Computed values

1. Ga-Zn-O in the amorphous phase (Ga:Zn at. ratio 5:1), O atom (bonded to 4 Ga; 3.88 Å from the defect) at an O vacancy holding two H (charge 0; as two H on metals; the missing O was bonded to 3 Ga; nearest metals Ga at 1.8 Å, Ga at 2.1 Å, Ga at 2.2 Å, Ga at 3.1 Å and Zn at 3.4 Å): DFT (r2SCAN) (remark: such values missed their lab check; a learned potential made the glass) C_Q (e²qQ/h) of ¹⁷O -1.63 MHz, asymmetry ηQ of the quadrupole coupling tensor 0.77
2. In-Zn-O in the amorphous phase (In:Zn at. ratio 2:1), O atom (bonded to 2 In and 2 Zn; 2.85 Å from the defect) at an O vacancy (charge +2; the missing O was bonded to 3 In and 1 Zn; nearest metals In at 2.3 Å, In at 2.3 Å, In at 2.6 Å, Zn at 2.7 Å and In at 3.3 Å): DFT (r2SCAN) (remark: such values missed their lab check; a learned potential made the glass; includes a lasting rearrangement of the glass) C_Q (e²qQ/h) of ¹⁷O -1.97 MHz, asymmetry ηQ of the quadrupole coupling tensor 0.86
3. amorphous In-Ga-Zn oxide (In:Ga:Zn = 10:1:1), O atom (bonded to 3 In and 1 Zn; 2.65 Å from the defect) at an O vacancy holding one H (charge -1; as H on metal; the missing O was bonded to 3 In and 1 Zn; nearest metals In at 2.1 Å, In at 2.1 Å, Zn at 2.2 Å, In at 2.6 Å and Zn at 3.7 Å): LAK on r2SCAN geometries (remark: such values missed their lab check; a learned potential made the glass; it may ionize in a larger cell; metals trap two of the electrons, and in HSE06 such forms are almost never as stable as charge +1) C_Q (e²qQ/h) of ¹⁷O 1.97 MHz
4. amorphous In-Ga-Zn oxide (In:Ga:Zn = 1:4:1), O atom (bonded to 3 Ga; 3.26 Å from the defect) at an O vacancy (charge +2; the missing O was bonded to 1 In, 1 Ga and 1 Zn; nearest metals Zn at 2.2 Å, In at 2.4 Å, Ga at 2.7 Å, Ga at 3.2 Å and Ga at 3.8 Å): LAK on r2SCAN geometries (remark: such values missed their lab check; a learned potential made the glass) C_Q (e²qQ/h) of ¹⁷O 4.10 MHz
5. In-Ga-O in the amorphous phase (In:Ga at. ratio 1:5), O atom (bonded to 3 Ga; 3.87 Å from the defect) at an O vacancy with one H 2.2 Å away (charge -1; as H on metal; the missing O was bonded to 3 Ga; the metals nearest to the vacant site are Ga at 1.5 Å, Ga at 1.6 Å, Ga at 2.2 Å, In at 3.2 Å and Ga at 3.4 Å): HSE06 on r2SCAN geometries (remark: such values missed their lab check; a learned potential made the glass; metals trap two of the electrons, and in HSE06 such forms are almost never as stable as charge +1) C_Q (e²qQ/h) of ¹⁷O 5.92 MHz
6. In-Ga-O in the amorphous phase (In:Ga at. ratio 2:1), O atom (bonded to 3 In; 3.83 Å from the defect) at interstitial H (charge -1; as H on metal; nearest metals Ga at 1.6 Å, In at 2.1 Å, In at 2.6 Å, In at 3.2 Å and In at 3.5 Å): LAK on r2SCAN geometries (remark: such values missed their lab check; a learned potential made the glass; usually not the lowest form at this charge) C_Q (e²qQ/h) of ¹⁷O 4.36 MHz
7. amorphous Ga2O3, O atom (bonded to 3 Ga; 3.71 Å from the defect) at an O vacancy holding two H (charge +2; as one H on metal and a hydroxyl; the missing O was bonded to 3 Ga; nearest metals Ga at 1.9 Å, Ga at 2.3 Å, Ga at 2.5 Å, Ga at 2.7 Å and Ga at 2.9 Å): DFT (r2SCAN) (remark: such values missed their lab check; a learned potential made the glass; the sign means little, as η is near 1) C_Q (e²qQ/h) of ¹⁷O 4.52 MHz, asymmetry ηQ of the quadrupole coupling tensor 0.97
8. amorphous 1:1:2 indium-gallium-zinc oxide, O atom (neighbours Ga at 1.91 Å (which has 4 O), Ga at 1.98 Å (4 O), In at 2.19 Å (5 O), In at 2.26 Å (6 O); 2.0 Å from the defect) at an O vacancy (charge +2; the missing O was bonded to 1 In and 2 Ga; nearest metals Ga at 1.8 Å, In at 2.4 Å, Ga at 2.7 Å, Ga at 3.2 Å and In at 3.6 Å): HSE06 on r2SCAN geometries (remark: such values missed their lab check; a learned potential made the glass) C_Q (e²qQ/h) of ¹⁷O -2.15 MHz, asymmetry ηQ of the quadrupole coupling tensor 0.65
9. amorphous Ga-Zn oxide (Ga:Zn = 1:1), O atom (bonded to 2 Ga and 1 Zn at 1.82 to 2.05 Å), defect-free, quenched sample 5: r2SCAN with semicore states (remark: such values missed their lab check; a learned potential made the glass) C_Q (e²qQ/h) of ¹⁷O 5.46 MHz
10. amorphous InGaZnO4 with a low mass density of 5.24 g cm⁻³, O atom (bonded to 1 In and 2 Zn; to 1 In, 1 Ga and 2 Zn without the defect; 3.46 Å from the defect) at an O vacancy with one H 3.1 Å away (charge -1; as H on metal; the missing O was bonded to 1 In, 2 Ga and 1 Zn; the metals nearest to the vacant site are Zn at 1.6 Å, In at 2.0 Å, Ga at 2.3 Å, In at 3.2 Å and Ga at 3.4 Å): LAK on r2SCAN geometries (remark: such values missed their lab check; a learned potential made the glass; it may ionize in a larger cell; metals trap two of the electrons, and in HSE06 such forms are almost never as stable as charge +1) C_Q (e²qQ/h) of ¹⁷O 3.99 MHz
11. In-Ga-O in the amorphous phase (In:Ga at. ratio 3:1), O atom (bonded to 2 In and 1 Ga; 2.58 Å from the defect) at interstitial H (charge -1; as H on metal; nearest metals Ga at 1.7 Å, In at 2.3 Å, Ga at 2.9 Å, Ga at 3.2 Å and In at 3.3 Å): HSE06 on r2SCAN geometries (remark: such values missed their lab check; a learned potential made the glass; usually not the lowest form at this charge) C_Q (e²qQ/h) of ¹⁷O 6.23 MHz
12. amorphous In-Zn oxide (In:Zn = 1:2), O atom (bonded to 5 Zn; 2.76 Å from the defect) at an O vacancy (charge +2; the missing O was bonded to 1 In and 3 Zn; nearest metals Zn at 1.9 Å, Zn at 2.3 Å, In at 2.3 Å, Zn at 2.6 Å and Zn at 2.9 Å): LAK on r2SCAN geometries (remark: such values missed their lab check; a learned potential made the glass) C_Q (e²qQ/h) of ¹⁷O 1.95 MHz
13. amorphous 2:3:1 indium-gallium-zinc oxide, O atom (bonded to 1 In and 2 Ga at 1.83 to 2.10 Å), defect-free, melt-quenched sample 3: r2SCAN with semicore states (remark: such values missed their lab check; a learned potential made the glass) C_Q (e²qQ/h) of ¹⁷O 4.80 MHz
14. amorphous In-Ga-Zn oxide (In:Ga:Zn = 3:1:1), O atom (bonded to 2 In and 2 Zn at 1.94 to 2.12 Å), defect-free, quenched sample 8: r2SCAN with semicore states (remark: such values missed their lab check; a learned potential made the glass) C_Q (e²qQ/h) of ¹⁷O -2.06 MHz
15. amorphous Ga-Zn oxide (Ga:Zn = 1:5), O atom (bonded to 1 Ga and 3 Zn; 3.04 Å from the defect) at interstitial H (charge -1; as a hydroxyl; nearest metals Ga at 2.2 Å, Ga at 2.5 Å, Zn at 2.6 Å, Zn at 2.6 Å and Zn at 2.9 Å): HSE06 on r2SCAN geometries (remark: such values missed their lab check; a learned potential made the glass; it may ionize in a larger cell; metals trap two of the electrons, and in HSE06 such forms are almost never as stable as charge +1) C_Q (e²qQ/h) of ¹⁷O 3.32 MHz
16. amorphous In-Ga oxide (In:Ga = 1:1), O atom (bonded to 2 In and 1 Ga; 2.54 Å from the defect) at an O vacancy with one H 3.2 Å away (charge -1; as H on metal; the missing O was bonded to 1 In and 2 Ga; the metals nearest to the vacant site are In at 1.7 Å, Ga at 1.7 Å, Ga at 2.2 Å, Ga at 2.6 Å and Ga at 3.5 Å): LAK on r2SCAN geometries (remark: such values missed their lab check; a learned potential made the glass; metals trap two of the electrons, and in HSE06 such forms are almost never as stable as charge +1; includes a lasting rearrangement of the glass) C_Q (e²qQ/h) of ¹⁷O 5.68 MHz